Calculated properties

According to optB88-vdW//rev-vdW-DF2, H transfer from adsorbed HCOOH to adsorbed acac, giving Hacac* + HCOO*, on Co(0001) (Hacac: acetylacetone (enol), acac: acetylacetonate) (remark: not checked against measurements) has a ΔE_rxn (species adsorbed separately) of -0.19 eV.
According to harmonic transition-state theory on RPBE//rev-vdW-DF2, H loss from SiH2I2* to give SiHI2* and H* on the Si-terminated (111) facet of CoSi2 already carrying 16.1 Si adatoms per nm² (supercell area of 1.12 nm²) (remark: the reactant is unbound in this method, so this means little) has a log10 of the forward rate constant in s⁻¹ at 200 °C of 7.4, a log10 of the forward rate constant in s⁻¹ at 300 °C of 8.3 and a log10 of the forward rate constant in s⁻¹ at 400 °C of 9.0.